Calculated properties

Task: estimate the DFT (r2SCAN) result for La2Th3O (lanthanum thorium oxide) [C2/m].
Answer: shear modulus 29 GPa and modulus of elasticity 73 GPa